DFT results

Compound	Space group	Case	Functional	Remark	Formation energy [eV]
Al1 Ga5 N3 P3	Cm	neutral missing Ga atom (VGa) (next to 1 N), 36-atom supercell, elemental reference states	HSE	doubtful: it includes the strain energy of another functional's geometry	3.86
Ge4 Ir3 La2 Rh1	P-4m2	neutral H interstitial (H$_{\mathrm{i}}$), 30-atom supercell, elemental reference states	GGA-PBEsol	-	0.23
Au2 Cu1 Zn4	R-3m	neutral missing Zn atom (VZn) (13-fold site), 28-atom supercell, elemental reference states	HSE	doubtful: it includes the strain energy of another functional's geometry	0.89
I4 Zr1	C2/c	neutral missing I atom (VI) (site 3 of 4), Zr-rich limit, 40-atom supercell	HSE06+D3(BJ)	doubtful: it includes the strain energy of another functional's geometry	1.48
Sc4Ag2InAl	R-3m	neutral In-on-Ag antisite, 32-atom cell, from the pure elements	MACE-MPA-0 (machine-learned potential)	-	-0.22
Mg1 Sn2	R32	neutral Sn antisite on the Mg site (SnMg), Sn-rich limit, 24-atom supercell	DFT-LDA	doubtful: it includes the strain energy of another functional's geometry	0.23
PtPd9Au2	P4/mmm	neutral Pd vacancy (site 1 of 4), 24-atom cell, from the pure elements	GGA-PBEsol	-	1.28
Sc4RuInGa2	R-3m	neutral Ga vacancy, 32-atom cell, from the pure elements	PET-MAD-S 1.6 (machine-learned potential)	-	1.35